DFT results

With transition-state theory on r2SCAN+rVV10, we obtain for H2 adsorbed on a full inhibitor layer of 1,2,4-triazole (bound by triazole + OH* → C2H2N3* + H2O; 3.4 per nm²) on a-SiO2 with a surface OH coverage of 4.1 per nm² (1.45 nm² slab cell, gas phase at 10 Pa) (remark: this method missed its lab check on layers' densities and losses; one patch of a glass that a learned potential made; the slab has a lower form) a base-10 logarithm of the equilibrium fractional coverage of the intact adsorbate at 250 °C, without reactions of -8.0.